crystal, case, functional, remark, result
"As dangling bond (back-bonds to one As, one Ga and one In) near Al2O3 on In0.5Ga0.5As(001) with an As-terminated surface", "1.4 Å into the In0.5Ga0.5As from interface 2, the lower As-terminated (001) face of In0.5Ga0.5As against Al2O3, total charge 0, reaction: among the atoms of As• + HF, a step that breaks As-H and forms As-H", HSE06, one path at one site in one model; the dangling bond's spin starts on another atom; the products have a lower arrangement; not checked against measurements, energy of the final state relative to the neutral dangling bond alone and HF in the gas -1.32 eV
a Si dangling bond (backed by three N) near the interface of Si3N4 on the polar faces of GaN, "5.1 Å into the amorphous Si3N4 from interface 2, the N face, (000-1), of GaN against Si3N4, total charge 0, reaction: Si• + HF → Si-F + H", r²SCAN+rVV10, one path at one site in one model; not checked against measurements, energy of the final state relative to the neutral dangling bond alone and HF in the gas -0.86 eV; reaction energy from separated reactants to separated products -0.78 eV
"threefold-coordinated Si atom with one dangling bond and three N neighbours, near the interface between Si3N4 and the polar faces of Al0.25Ga0.75N", "5.1 Å into the amorphous Si3N4 from interface 2, the N face, (000-1), of Al0.25Ga0.75N against Si3N4, total charge 0, reaction: Si• + HF → Si-F + H", HISS, one path at one site in one model; not checked against measurements, energy of the final state relative to the neutral dangling bond alone and HF in the gas -0.53 eV; reaction energy from separated reactants to separated products -0.73 eV
Si dangling bond backed by three C near the nitrided SiO2/4H-SiC interface on the polar faces, "0.7 Å into the 4H-SiC from interface 1, the Si face, (0001), of 4H-SiC against nitrided SiO2, total charge 0, reaction: Si• + HF → Si-F + H", HISS, one path at one site in one model; the products have a lower arrangement; not checked against measurements, energy of the final state relative to the neutral dangling bond alone and HF in the gas 0.08 eV
Si3≡Si• dangling bond near the HfO2/Si(001) interface, "0.6 Å into the Si from interface 1, the upper (001) face of Si against HfO2, total charge 0, reaction: among the atoms of Si• + HF, a step that breaks Si-Si, Hf-F and O-H and forms Si-F, Si-H and O-Hf", r²SCAN, one path at one site in one model; an end point may not be fully relaxed; the path dips below its end; not checked against measurements, energy of the final state relative to the neutral dangling bond alone and HF in the gas -1.07 eV